## Ag3PSe4 in Pmn21, Ir-for-P substitution (Ir_P), substitution level 1/4
DFT-r2SCAN results
lattice parameter a: 8.035 Å
length of lattice vector b: 7.298 Å
unit-cell parameter c: 6.700 Å
average distance from the dopant site to its 4 nearest neighbors: 2.334 Å
change in average atomic volume: 0.744 %

## TlMnSbI6 in P312
DFT-HSE06 results
lattice parameter a: 7.650 Å
unit-cell parameter c: 7.771 Å
calculated density: 4.817 g/cm³
average nearest-neighbor distance ⟨dNN⟩: 3.004 Å
minimum nearest-neighbour distance: 2.924 Å

## In4P2AsSb in I-4
DFT-r2SCAN results
lattice parameter a: 6.121 Å
unit-cell parameter c: 12.19 Å

## Ag-Zn compound Ag4Zn in C2/m, Cu-for-Ag substitution (Cu_Ag) (next to 8 Ag and 4 Zn), substitution level 1/28
DFT-r2SCAN results
lattice parameter a: 4.835 Å
length of lattice vector b: 14.66 Å
unit-cell parameter c: 2.905 Å
average distance from the dopant site to its 12 nearest neighbors: 2.795 Å
change in average atomic volume: -0.969 %

## Ru-Ir-Zn compound Ru2Ir3Zn in P4/mmm, Mn-for-Ru substitution (Mn_Ru), 5.56% Mn doping
DFT-PBEsol results
lattice parameter a: 2.698 Å
unit-cell parameter c: 11.26 Å
average distance from the dopant site to its 12 nearest neighbors: 2.661 Å
change in average atomic volume: -0.266 %

## Ba3Hf2O7 in I4/mmm, Sc substituting for Hf, 1 in 4
DFT-r2SCAN results
lattice parameter a: 4.167 Å
unit-cell parameter c: 21.78 Å
average distance from the dopant site to its 6 nearest neighbors: 2.113 Å
change in average atomic volume: 0.323 %

## Pb7Se6Te in R-3m
DFT-r2SCAN results
lattice parameter a: 4.405 Å
unit-cell parameter c: 75.50 Å

## CaTi2O4 in Cmcm, Bi substituting for Ca, 1 in 6
DFT-r2SCAN results
lattice parameter a: 3.095 Å
length of lattice vector b: 9.695 Å
unit-cell parameter c: 10.10 Å
average distance from the dopant site to its 6 nearest neighbors: 2.378 Å
change in average atomic volume: 1.346 %